Simulation summary

compound & space group & case & theory & remark & result & experimental value \\
\hline
AlH₃Mo₃N₈OSi₂ & Cm & scheme: MBD-FI, parts: layers & HSE06+MBD-FI (on r2SCAN+D4's structures) & - & E_exf (HSE06+MBD-FI) 98.8 meV/Å² & - \\
TeV₇ & Im3̄m & - & r2SCAN, with faces that a learned potential relaxed and DFT didn't & - & 5 nm particle formation energy from slabs optimized with a machine learning potential rather than DFT 0.233 eV/atom & - \\
rock salt burnt lime & - & - & DFT-r2SCAN & - & mass per unit volume 3.39 g/cm^3; decomposition energy (negative if stable) -968 meV/atom; cohesion energy 5.68 eV/atom & density 3.35 g/cm³ (halite, calculated from molar volume), cohesive energy 5.5 eV per atom (cubic, atomization enthalpy at 298 K, thermochemical cycle) \\
Ru₂VY & P4/mmm & - & DFT-r2SCAN & - & formation enthalpy -0.26 eV/atom & - \\
ClCuMgS₁₁Zn₁₀ & Pmc2₁ & - & r2SCAN+rVV10 & - & cell volume per atom 19.6 Å³/atom & - \\
CuSiO3 & P-1 & (001) surface & r2SCAN+U+rVV10 & - & ionization energy 7.51 eV & - \\
Al₃AsCa₁₂Ga₈N₃₆Si₁₂ & P1 & - & DFT-r2SCAN & - & incompressibility 170 GPa & - \\
Tl2RuO6 & P42/mnm & - & DFT-r2SCAN & - & formation enthalpy -0.74 eV/atom & - \\
tungstia (WO₃) & P6cc & - & DFT-r2SCAN & - & mass per unit volume 6.73 g/cm^3; decomposition energy (negative if stable) 7 meV/atom; cohesion energy 6.43 eV/atom & WO3 (P21/c): density 7.16 g/cm³, cohesive energy 2439.8 kJ/mol (standard enthalpy of atomisation at 298 K) \\
AuGaO2 & R-3m & - & G0W0 from r2SCAN (with r2SCAN's spin-orbit coupling added) & - & computed smallest direct gap from G0W0 with spin-orbit coupling 2.74 eV; computed ΔE_g (direct minus fundamental, SOC-corrected G0W0) 1.69 eV & - \\
Ge₁₇Se₂ & P4̄m2 & - & r2SCAN+rVV10 & - & net magnetic moment μ 0.00 μB/atom & - \\
InSb₉Sr₁₁ & Iba2 & - & the study of doping limits (r2SCAN+rVV10, against HSE06's band edges) & - & n-type doping limit below the conduction band minimum 0.30 eV; p-type Fermi level limit above E_v -0.30 eV & - \\
BCaPd₆Th & R3m & (101̄1) face & DFT-r2SCAN & - & surface energy per unit area 1.13 J m-2 & - \\
Fe₅MnSi₄ & C2/m & - & DFT-r2SCAN & - & cell volume per atom 10.4 Å³/atom & - \\
Ca₂Ge₃Pt₄ & Cmce & - & DFT-r2SCAN & - & incompressibility 129 GPa & - \\
Hf₄N₈Sc₃Ta & R3̄m & (011̄2) face & the study of adsorption in HSE06 (starting from r2SCAN's structures) & on one of two sides that nearly tie & H adsorption energy (HSE06) -0.62 eV; HSE06 adsorption energy of H relative to that of N -0.42 eV & - \\
Ta₂W₅ & C2/m & - & DFT-r2SCAN & - & incompressibility 285 GPa & - \\
Hf₃SSi₂ & Pmmn & - & DFT-r2SCAN & - & shear modulus G 83 GPa; E 210 GPa & - \\
Si₂ThY & Cmcm & (010) face & DFT-r2SCAN & - & E_vac − E_F 2.92 eV & - \\
AlInKTe₄Tl & P4/nbm & - & r2SCAN+rVV10 & - & cell volume per atom 32.4 Å³/atom & - \\
V8GeSi9As6 & P4mm & - & DFT-r2SCAN & - & net magnetic moment μ 0.00 μB/atom & - \\
Hf₂₉InN₄₀ & C2/m & - & DFT-r2SCAN & - & formation enthalpy -1.78 eV/atom & - \\
Mn7Pd9 & I4/mmm & - & DFT-r2SCAN & - & formation enthalpy -0.52 eV/atom & - \\
LiLuHf4Zr15O39 & P1 & - & DFT-r2SCAN & - & incompressibility 189 GPa & - \\
IrNbO₄₈Sr₆Ti₄V₁₂ & P1̄ & - & DFT-r2SCAN & - & mass per unit volume 3.83 g/cm^3; decomposition energy (negative if stable) 3 meV/atom; cohesion energy 6.11 eV/atom & - \\
Ti2AgC & R-3m & - & DFT-r2SCAN & - & cell volume per atom 14.1 Å³/atom & - \\
MoN₂Zn & R3m & - & DFT-r2SCAN & - & net magnetic moment μ 0.00 μB/atom & - \\
copper(II) tantalate (CuTa₂O₆) & Cmmm & - & r2SCAN+U+rVV10 & - & mass per unit volume 8.30 g/cm^3 & - \\
B₂N₄Sr₃ & Pm3̄m & - & r2SCAN+rVV10 & - & mass per unit volume 3.85 g/cm^3; decomposition energy (negative if stable) 7 meV/atom; cohesion energy 5.50 eV/atom & B2N4Sr3 (α, cubic, Im-3m): density 3.8 g/cm³ (calculated from X-ray cell) \\
C₃Ce₄N & Pm3̄m & - & DFT-r2SCAN & - & incompressibility 133 GPa & - \\
AsGaTeZn & Pmn2₁ & - & G0W0 from r2SCAN (with r2SCAN's spin-orbit coupling added) & - & computed smallest direct gap from G0W0 with spin-orbit coupling 1.49 eV; computed ΔE_g (direct minus fundamental, SOC-corrected G0W0) 0.00 eV & - \\
BaCMg & P4/nmm & - & DFT-r2SCAN & - & mass per unit volume 3.77 g/cm^3; decomposition energy (negative if stable) 405 meV/atom; cohesion energy 3.49 eV/atom; electronic DOS g(E_F) 0.45 per eV per atom & - \\